{"formula": "Pb₂SiGe₃", "sg": "#44", "xc": "rev-vdW-DF2", "remark": "doubtful: it includes the strain energy of another functional's geometry", "formation energy per atom [eV atom⁻¹]": 0.25}
{"formula": "SOF₂ (thionyl fluoride)", "sg": "#1", "xc": "HSE06+D3(BJ)", "theoretical band-gap energy [eV]": 7.04}
{"formula": "Si₄SeS₅O₂", "sg": "#1", "xc": "r2SCAN+D3(BJ)", "remark": "doubtful: it includes the strain energy of another functional's geometry", "enthalpy of mixing ΔH_mix from the C2 end members Si₂S₃O and Si₂Se₃O [meV/atom]": 1.922}
{"formula": "IrPbRbH₆", "sg": "#216", "xc": "LC-ωPBE", "cell volume per atom [A^3/atom]": 13.4}
{"formula": "As₃O₄I", "sg": "#123", "xc": "DFT (LDA)", "cell volume per atom [A^3/atom]": 14.4}
{"formula": "Mg₃Cd₃S₂Se₄", "sg": "#156", "xc": "DFT-r2SCAN", "formation energy per atom [eV atom⁻¹]": -1.15}
{"formula": "ZnGeSe2", "sg": "P3m1", "xc": "vdW-DF3-opt1", "formation energy per atom [eV atom⁻¹]": -0.41}
{"formula": "PtCaAs₂O₈", "sg": "#12", "case": "+2% biaxial strain in the (001) plane", "xc": "vdW-DF3-opt1", "theoretical band-gap energy [eV]": 1.36}